First-principles data

| crystal | system | method | remark | lattice thermal conductivity at 300 K (free paths limited by boundaries to 20 nm) [W/(m K)] | lattice thermal conductivity at 300 K (free paths limited by boundaries to 100 nm) [W/(m K)] | lattice thermal conductivity at 300 K (free paths limited by boundaries to 1000 nm) [W/(m K)] |
|---|---|---|---|---|---|---|
| 4H-silicon carbide | Ga-for-C substitution, 4H polytype, hexagonal carbon site, q = +1, 2 unpaired spins, without phonon-carrier scattering, defect density 1e20 cm⁻³, orientation-averaged | PBEsol (partly with r²SCAN force constants) + T-matrix and Boltzmann transport | the same calculation in r2SCAN missed its lab check on dopants that give free carriers; the defect's scattering is probably a little low; leaves out scattering by the defect's spin or reorientation; from a small supercell, whose images affect the defect strongly; sensitive to a small gap between the defect's levels | 21.2 | 39.1 | 59.6 |